{"compound": "KCu2TcCl8 (potassium copper technetium chloride)", "space_group": "#2", "method": "r²SCAN+rVV10", "atomic volume [A^3/atom]": 24.5}